Task: estimate the r²SCAN result for Pr5Ga3 in I4/mcm.
Answer: DOS at the Fermi level 0.74 per eV per atom